Crystal & Symmetry & Case & Functional & Remark & Result \\
\hline
Y4AuZn & P4/mmm & +2.4% biaxial strain in the (001) plane & BEEF-vdW & - & density of electronic states g(E) within roughly 0.2 eV on either side of the Fermi level 1.639 states/eV per atom; strain energy per atom 7.136 meV/atom; average in-plane stress (σ$_{xx}$ + σ$_{yy}$)/2 (tensile > 0) 1.611 GPa \\
Cd$_4$ZnO$_5$ & I4 & - & DFT (PBEsol) & - & density of electronic states g(E) within roughly 0.2 eV on either side of the Fermi level 0.207 states/eV per atom \\
Mn$_3$AsCl$_2$Br & Pm & under biaxial strain of -1% in the (010) plane & r2SCAN meta-GGA & - & density of electronic states g(E) within roughly 0.2 eV on either side of the Fermi level 0.477 states/eV per atom; spin polarisation of the electronic states near the Fermi level -79.38 %; largest atomic spin magnetic moment 4.455 μ_B \\
TaRuCoCu & Pmmm & - & r2SCAN meta-GGA & - & density of electronic states g(E) within roughly 0.2 eV on either side of the Fermi level 0.421 states/eV per atom; mean Fermi velocity ⟨v$_F$⟩ 3.984 10⁵ m/s; spin polarisation of the electronic states near the Fermi level -39.43 %; largest atomic spin magnetic moment 1.227 μ_B \\
MoRuCo & Amm2 & under biaxial strain of -1% in the (001) plane & DFT (PBEsol) & - & density of electronic states g(E) within roughly 0.2 eV on either side of the Fermi level 0.942 states/eV per atom; strain energy per atom 4.526 meV/atom; average in-plane stress (σ$_{xx}$ + σ$_{yy}$)/2 (tensile > 0) -5.780 GPa \\
WRu5Al4 & P4/mmm & - & vdW-DF3-opt1 & - & density of electronic states g(E) within roughly 0.2 eV on either side of the Fermi level 0.741 states/eV per atom \\
Rb2NbCl6 & Fm-3m & - & AM05 & - & density of electronic states g(E) within roughly 0.2 eV on either side of the Fermi level 1.183 states/eV per atom; G$_{Hill}$ 5.94 GPa; Young's modulus E in the Hill approximation 15.11 GPa; elastic tensor component C$_{11}$ 16.87 GPa; elastic tensor component C$_{12}$ 8.07 GPa; elastic tensor component C$_{44}$ 7.27 GPa \\
Hg$_2$InGa$_4$ & C2/m & - & r2SCAN meta-GGA & - & density of electronic states g(E) within roughly 0.2 eV on either side of the Fermi level 0.388 states/eV per atom \\
Ni$_3$AgIn$_5$ & I$\bar{4}$m2 & - & DFT-LDA & - & density of electronic states g(E) within roughly 0.2 eV on either side of the Fermi level 0.484 states/eV per atom \\
Fe6PtNi & Fm-3m & +2.25% biaxial strain in the (110) plane & DFT (PBEsol) & doubtful & density of electronic states g(E) within roughly 0.2 eV on either side of the Fermi level 1.072 states/eV per atom; spin polarisation of the electronic states near the Fermi level -58.05 % \\
Mo2Ir3Co3 & Pm & - & MVS & - & density of electronic states g(E) within roughly 0.2 eV on either side of the Fermi level 0.624 states/eV per atom; spin polarisation of the electronic states near the Fermi level -12.69 %; largest atomic spin magnetic moment 1.477 μ_B \\
YRuPO & P4/nmm & under biaxial strain of +0.5% in the (001) plane & r²SCAN+SOC & - & density of electronic states g(E) within roughly 0.2 eV on either side of the Fermi level 0.276 states/eV per atom \\